DFT results

| Crystal | System | Method | a_iso(¹⁴N) [MHz] | Dipolar hyperfine coupling T of ¹⁴N (A∥ = A_iso + 2T) [MHz] | Site spin magnetisation (Voronoi-cell integration) [electrons] |
|---|---|---|---|---|---|
| aluminum nitride | C_N–Zr_Al complex, charge +1, spin 1/2, about C3v symmetry, nucleus: N with 4 Al at 1.89 to 1.90 Å, 2.94 Å from the atom with the most spin, mean of 3 alike | PBEsol on HSE06 geometries | 3.70 | 3.38 | 0.065 |